DFT results

a free-standing (001) film of 6 cation layers cut from monoclinic (P21/c) HfO2 (2×1 cell, bare, doped with 2 N for O and 1 O vacancy per 53 Å² cell, dopants in the outermost cation layer) was studied in r2SCAN+rVV10 (remark: this method missed its lab check), where its segregation energy (mid-slab reference, negative values favourable) equals -0.746 eV per N.
a free-standing (100) slab of polar orthorhombic (Pca21) ZrO₂ with 6 cation layers (polar axis c, 1×2 cell, bare, doped with 2 N for O and 1 O vacancy per 51 Å² cell, dopants in the second cation layer) was studied in r2SCAN on r2SCAN+rVV10 geometries (remark: the same calculation in r2SCAN+rVV10 missed its lab check; the doped film is only metastable; the doped film is only metastable with the dopants in the middle), where its segregation energy (mid-slab reference, negative values favourable) equals -0.208 eV per N.